DFT results

Crystal  Symmetry  Case  Functional  Remark  Phonon heat conductivity at a temperature of 200 K [W m-1 K-1]  Phonon heat conductivity at a temperature of 400 K [W m-1 K-1]  Phonon heat conductivity at a temperature of 600 K [W m-1 K-1]
beta-silicon nitride  -  Sn-for-Si substitution (Sn_Si), charge state -2, off-site Sn (interstitial–vacancy-like), free-carrier scattering neglected, defect concentration 1×10²⁰ cm⁻³, directionally averaged  r²SCAN + T-matrix and Boltzmann transport  this method missed its lab check on dopants that give free carriers; the defect's scattering is probably a little low; this method makes the pure crystal's conductivity far too high  83.4  52.4  40.0
aluminum nitride  -  Y-for-Al substitution (Y_Al), uncharged defects at 1E20/cm3, mean over crystal directions  r²SCAN + T-matrix and Boltzmann transport  this method missed its lab check  185  107  76.5
zinc oxide  -  Ta-for-Zn substitution (Ta_Zn), charge state +3, free-carrier scattering neglected, defect concentration 1 × 10²⁰ cm⁻³, directionally averaged  r²SCAN + T-matrix and Boltzmann transport  this method missed its lab check on dopants that give free carriers; the defect's scattering is probably a little low  24.8  15.7  11.5
monoclinic hafnium oxide  -  Li interstitial defect (Li_i), charge state +1, free-carrier scattering neglected, defect concentration 1 × 10²⁰ cm⁻³, directionally averaged  PBEsol (partly with r²SCAN force constants) + T-matrix and Boltzmann transport  the same calculation in r2SCAN missed its lab check on dopants that give free carriers; the defect's scattering is probably a little low; the host's anharmonic force constants fit less well than usual  19.0  8.95  6.07
zinc-blende GeSi  F-43m  interstitial F, ordered model, charge -1, no free-carrier scattering, 1e20 defects/cm³  PBEsol (partly with r²SCAN force constants) + T-matrix and Boltzmann transport  the same calculation in r2SCAN missed its lab check on dopants that give free carriers; the real, disordered material conducts heat much less well  108  56.3  38.3
gallium arsenide  -  N interstitial defect (N_i), 1E20 defects/cc, defect charge -1, free-carrier scattering off  HSE06 (partly with r²SCAN force constants) + T-matrix and Boltzmann transport  the same calculation in r2SCAN missed its lab check on dopants that give free carriers; the defect's scattering is probably a little low; from a small supercell, whose images affect the defect strongly; rough, as an atom is too loosely held to be harmonic  26.6  16.4  12.0
indium phosphide  -  Sn-for-In substitution (Sn_In), 1E20 defects/cc, defect charge +1, free-carrier scattering off  r²SCAN + T-matrix and Boltzmann transport  this method missed its lab check on dopants that give free carriers; the defect's scattering is probably a little low  83.8  37.0  21.7
bixbyite indium oxide  Ia-3, No. 206  Al-for-In substitution (Al_In), S6 site of the In sublattice, no net charge, 1x10^20 defects per cm^3  PBEsol (partly with r²SCAN force constants) + T-matrix and Boltzmann transport  the same calculation in r2SCAN missed its lab check  20.1  8.83  5.92
ZnInGaO4  R3m  Sb on In's site, ordered model, charge +2, no free-carrier scattering, 1e20 defects/cm³, averaged over directions  r²SCAN + T-matrix and Boltzmann transport  this method missed its lab check on dopants that give free carriers; the defect's scattering is probably a little low; the real, disordered material conducts heat much less well  37.7  16.1  10.3
4H-SiC  P63mc  Y on C's site, 4H polytype, quasi-cubic (k) C site, charge +2, 1 unpaired electron, Y relaxed off the site, no free-carrier scattering, 1e20 defects/cm³, averaged over directions  PBEsol (partly with r²SCAN force constants) + T-matrix and Boltzmann transport  the same calculation in r2SCAN missed its lab check on dopants that give free carriers; the defect's scattering is probably a little low; leaves out scattering by the defect's spin or reorientation; from a small supercell, whose images affect the defect strongly  150  80.2  60.5
cubic boron phosphide  -  F-for-P substitution (F_P), charge q = 0, with off-site relaxation of F, n_def = 1×10²⁰ cm⁻³  PBEsol (partly with r²SCAN force constants) + T-matrix and Boltzmann transport  the same calculation in r2SCAN missed its lab check; from a small supercell, whose images affect the defect strongly  220  106  78.0
aluminum arsenide  -  F-for-As substitution (F_As), charge state +2, off-center F, free-carrier scattering neglected, defect concentration 1×10²⁰ cm⁻³  HSE06 (partly with r²SCAN force constants) + T-matrix and Boltzmann transport  the same calculation in r2SCAN missed its lab check on dopants that give free carriers; the defect's scattering is probably a little low  34.1  21.6  16.6
boron nitride  F-43m, No. 216  C interstitial defect (C_i), charge state +1, 1 unpaired electron, free-carrier scattering neglected, defect concentration 1 × 10²⁰ cm⁻³  HSE06 (partly with r²SCAN force constants) + T-matrix and Boltzmann transport  the same calculation in r2SCAN missed its lab check on dopants that give free carriers; the defect's scattering is probably a little low; leaves out scattering by the defect's spin or reorientation; from a small supercell, whose images affect the defect strongly  753  330  269
indium nitride  -  Ge-for-In substitution (Ge_In), charge state +1, free-carrier scattering neglected, defect concentration 1 × 10²⁰ cm⁻³, directionally averaged  r²SCAN + T-matrix and Boltzmann transport  this method missed its lab check on dopants that give free carriers; the defect's scattering is probably a little low  104  52.2  35.1
sapphire (alumina)  -  Ba-for-Al substitution (Ba_Al), defect charge -1, Ba in a relaxed off-site position, scattering by free carriers excluded, 1e20 defects per cm³, mean over crystal directions  PBEsol (partly with r²SCAN force constants) + T-matrix and Boltzmann transport  the same calculation in r2SCAN missed its lab check on dopants that give free carriers; the defect's scattering is probably a little low  37.4  18.5  13.0
indium arsenide  -  arsenic vacancies, 1E20 defects/cc, defect charge +3, free-carrier scattering off  r²SCAN + T-matrix and Boltzmann transport  this method missed its lab check on dopants that give free carriers; the defect's scattering is probably a little low; the host's gap nearly or wholly closes in this functional; a lower structure may have been missed; this charge state may not be the stable one  10.9  6.69  4.90
cubic diamond (carbon)  -  Pt substitutional (Pt_C), charge state +1, 1 unpaired electron, free-carrier scattering neglected, defect concentration 1 × 10²⁰ cm⁻³  HSE06 (partly with r²SCAN force constants) + T-matrix and Boltzmann transport  the same calculation in r2SCAN missed its lab check on dopants that give free carriers; leaves out scattering by the defect's spin or reorientation; rough, as its electronic state depends on the k-points; the force constants are rough  358  381  376
alpha-gallium oxide  -  F-for-O substitution (F_O), charge state +1, free-carrier scattering neglected, defect concentration 1 × 10²⁰ cm⁻³, directionally averaged  PBEsol (partly with r²SCAN force constants) + T-matrix and Boltzmann transport  the same calculation in r2SCAN missed its lab check on dopants that give free carriers; the defect's scattering is probably a little low  24.9  10.6  6.96
zinc-blende GaP  F-43m  Zn on Ga's site, charge -1, no free-carrier scattering, 1e20 defects/cm³  PBEsol (partly with r²SCAN force constants) + T-matrix and Boltzmann transport  the same calculation in r2SCAN missed its lab check on dopants that give free carriers; the defect's scattering is probably a little low  140  60.3  36.0
B3 aluminum phosphide  -  As-for-Al substitution (As_Al), 1E20 defects/cc, defect charge +2, free-carrier scattering off  HSE06 (partly with r²SCAN force constants) + T-matrix and Boltzmann transport  the same calculation in r2SCAN missed its lab check on dopants that give free carriers; the defect's scattering is probably a little low  87.1  46.8  32.5
magnesium oxide  -  H-for-O substitution (H_O), 1E20 defects/cc, defect charge +1, free-carrier scattering off  HSE06 (partly with r²SCAN force constants) + T-matrix and Boltzmann transport  the same calculation in r2SCAN missed its lab check on dopants that give free carriers; the defect's scattering is probably a little low  77.9  36.4  23.1
rutile tin dioxide  P4_2/mnm, No. 136  Ga-for-Sn substitution (Ga_Sn), charge state -1, free-carrier scattering neglected, defect concentration 1 × 10²⁰ cm⁻³, directionally averaged  PBEsol (partly with r²SCAN force constants) + T-matrix and Boltzmann transport  the same calculation in r2SCAN missed its lab check on dopants that give free carriers; the defect's scattering is probably a little low  56.4  25.4  16.2
gallium nitride  -  Li-for-Ga substitution (Li_Ga), charge state -2, free-carrier scattering neglected, defect concentration 1 × 10²⁰ cm⁻³, directionally averaged  PBEsol (partly with r²SCAN force constants) + T-matrix and Boltzmann transport  the same calculation in r2SCAN missed its lab check on dopants that give free carriers; the defect's scattering is probably a little low  188  95.6  66.1
silicon  -  Ag interstitial defect (Ag_i), 1E20 defects/cc, defect charge +1, free-carrier scattering off  PBEsol (partly with r²SCAN force constants) + T-matrix and Boltzmann transport  the same calculation in r2SCAN missed its lab check on dopants that give free carriers  72.9  42.9  31.0
germanium  -  Y substitutional (Y_Ge), charge state +1, off-center Y, free-carrier scattering neglected, defect concentration 1×10²⁰ cm⁻³  r²SCAN + T-matrix and Boltzmann transport  this method missed its lab check on dopants that give free carriers; rough, as an atom is too loosely held to be harmonic; sensitive to a small gap between the defect's levels  28.1  18.3  13.9